According to r2SCAN, the In-Nb pair (InHf–NbHf) in monoclinic HfO2 (net charge 0 e) has a Bader charge of Hf (one atom 4.1 Å from the defect's centre) of 2.65 e and a Bader charge of Hf (one atom 4.4 Å from the defect's centre) of 2.65 e.